Calculated properties

With HSE06-D3(BJ)//r²SCAN+rVV10 with a CCSD(T) cluster correction, we obtain for the etch step (*C)2(*CH)CH + Br(g) → (*C)2(*CH)C• + HBr(g) (Br• taking H) on diamond(100)(2×1) with each dimer atom capped by one H (1.01 nm² supercell) (remark: not checked against measurements; without the halogen atom's spin-orbit coupling) an energy of reaction between the separated reactants and the separated products of 0.83 eV.

Calculations on the La(Hf)–Nb(Hf) center in monoclinic HfO2 in P2_1/c (charge -1, spin 1/2, about C1 symmetry, nucleus: Nb with 7 O at 1.97 to 2.27 Å, part of the defect and with the most spin) with r²SCAN on HSE06 geometries yield a net spin within the atom's Voronoi cell of 0.732 electrons.

Calculations on SiH3CH3(ads) → CH3(ads) + SiH3(ads) on Si-terminated WSi2(112) (tetragonal phase) precovered with 18.5×10¹⁴ W atoms/cm² (supercell area of 1.24 nm²) with r²SCAN+rVV10//rev-vdW-DF2 (remark: the same calculation in rev-vdW-DF2 missed its lab check on clean surfaces' barriers; an adsorbed state may be short-lived; it may split as it lands; the layer is metastable; only an estimate, as no saddle converged; further bonds break past the saddle; the top lies below the separated reactants or products) yield an E_a from the adsorbed reactant of -0.02 eV.

Calculations on W(NtBu)2(NMe2)2 adsorbed on bare Cu2O(111) (intact molecule, surface coverage 0.81 nm^-2) with rev-vdW-DF2//r²SCAN+rVV10 (remark: not checked against measurements) yield a ΔE_ads (negative means binding) of -2.84 eV.

Calculations on an ordered monolayer of the alcohol C10H5F17O (R-OH → RO* + H*, R = 1H,1H,2H,2H-perfluorodecyl, H* on a surface anion) on pristine α-Al2O3(1-102) with BEEF-vdW on rev-vdW-DF2 geometries (remark: this kind of calculation missed its lab check) yield a coverage Γ of lowest E per molecule (tested at 2.05, 2.74 and 3.08) of 2.05 molecules/nm².

With PBEsol on r²SCAN geometries, we obtain for a Re(Ta) center in hexagonal TaN in P-62m (lowest-energy inequivalent site) (remark: not checked against measurements; may not be converged with the cell's size) a heat of solution of rhenium (references: bulk Re and bulk Ta) of 3.19 eV.

Calculations on the reactant complex of the gas-phase protolysis Cu(dmap)2 + (CH3)2NNH2 → Cu(CH3N(CH3)NH)(dmap) + Hdmap (doublet; Hdmap: 1-dimethylamino-2-propanol, dmap: 1-dimethylamino-2-propoxide) with PW6B95-D3(BJ)//ωB97X-D3(BJ) (remark: not checked against measurements) yield a ΔH_298 with respect to the isolated reactants of -46.5 kJ/mol.

Calculations on the reaction Cu(C2H5)* + H* → Cu* + C2H6* on Al/Cu-terminated θ-CuAl2(101) with harmonic transition-state theory on rev-vdW-DF2 (remark: this method missed its lab check on barriers) yield a log10 of the site-normalized forward rate constant in s⁻¹ at unit coverages, 200 °C of 2.5, a log10 of the site-normalized forward rate constant in s⁻¹ at unit coverages, 300 °C of 4.5, a log10 of the site-normalized forward rate constant in s⁻¹ at unit coverages, 400 °C of 5.8 and a common logarithm of the rate constant of the back reaction in s⁻¹ per site, at 300 °C and unit coverages of -0.2.

Calculations on a Ga atom (bonded to 4 O; 3.12 Å from the defect) at an O vacancy holding one H (charge -1; as H on metal; the missing O was bonded to 2 Ga and 1 Zn; nearest metals Ga at 1.4 Å, Ga at 2.0 Å, Zn at 2.0 Å, Ga at 3.3 Å and Ga at 3.5 Å) in amorphous ternary oxide containing gallium and zinc in a mole ratio of 1 to 1 with LAK on r²SCAN geometries (remark: such values missed their lab check; a learned potential made the glass; metals trap two of the electrons; includes a lasting rearrangement of the glass) yield a ⁷¹Ga quadrupole coupling C_Q (eQV_zz/h) of 16.4 MHz.

With HSE06-D3(BJ)//r²SCAN+rVV10, we obtain for the reaction AsH* → As* + H* (decomposition of an adsorbed fragment; the group's H moves to a surface Ge atom that is bonded to its site) bridging neighbouring atoms of two dimers in one row (Ge and Ge) on Ge-terminated Si(001)-2×1, otherwise clean (cell area 2.36 nm²) (remark: its electronic state is in doubt; its k-points omit Γ, so the gap may be too wide) a calculated band gap E_g of the thin slab with its surface states in the product-adsorbed configuration of 0.50 eV.

Calculations on a Pt(Sn) center in rutile SnO2 (overall spin moment 1 μB when the defect charge is +1, 0 μB when it is 0) with DD-r²SCAN yield a (+1/0) thermodynamic transition level above the valence band edge of 1.24 eV and a donor ionization energy (+1/0) of 2.75 eV.

Calculations on a P(Ga) center in GaAs (q = +2, point group T_d) with PBEsol at r²SCAN's lattice yield an average P–As bond length (4 bonds of the defect P, 64-site supercell, single k-point) of 2.393 Å.

Calculations on a P(Al) center in cubic Al3InAs4 in P-43m (ordered alloy) with r²SCAN with HSE06 band edges yield a most positive thermodynamically stable charge state of 2 e.

With DD-r²SCAN, we obtain for the F(O)–Fe(Ga) center in β-Ga2O3 (minimum-energy configuration at every charge state) (remark: the pair may not be bound; the supercell may bias an open shell's anisotropy; not checked against measurements) a lowest diagonal component of the elastic dipole tensor in its principal axes, for charge state +2 and a Fermi level at the valence band edge (positive if it swells the crystal) of -2.4 eV, an intermediate principal component of the defect elastic dipole in charge state +2, Fermi energy at the valence-band maximum, positive for a defect that expands the host of 1.4 eV and an elastic dipole tensor, max. principal value (q = +2, E_F at VBM, > 0 for expansion) of 6.6 eV.

Calculations on a Si atom (in Cl5Si2; bonded to 2 Cl and Si, and to 2 Cu of the surface) of reacted Si2Cl6 (split into Cl5Si2 (on Cu) and Cl (on Cu)) on adsorbate-free Cu(100) (areal coverage of 0.99 per square nanometer) with r²SCAN ΔSCF on r²SCAN+rVV10 geometries (remark: its lab check passed, but had no case like this; other products may be lower) yield a Si 2p3/2 binding energy (referenced to the Fermi level, calibrated to one measured line) of 100.97 eV.

Calculations on a Cl atom (bonded to Zr; one of 2 alike) of intact adsorbed ZrCl4 on NH2- and NH-covered beta-phase Si3N4(10-10) (4.5 and 4.5 per nm², respectively) (areal coverage of 0.76 per square nanometer) with HSE06 ΔSCF on r²SCAN+rVV10 geometries (remark: not checked against measurements) yield an E_B(Cl 2p3/2) − E_B(Cl 2p3/2, Cl bonded to Zr in ZrCl4 gas) of -3.78 eV.